DFT results

Ga<sub>5</sub>P<sub>2</sub>AsSb<sub>2</sub> (Imm2); PBEsol; arithmetic mean of the Voigt and Reuss shear moduli: 39.76 GPa; Young's modulus E in the Hill approximation: 99.28 GPa; isotropic Poisson ratio (VRH): 0.248; empirical Vickers hardness estimate: 6.004 GPa; longitudinal sound velocity v<sub>l</sub> (polycrystalline): 4.830 km s⁻¹
Pd<sub>2</sub>InSb (P-6m2), Ga on the In site, sublattice concentration 1/8; PBEsol; electronic DOS in a window of about ±0.4 eV centered on the Fermi energy: 0.472 states/eV per atom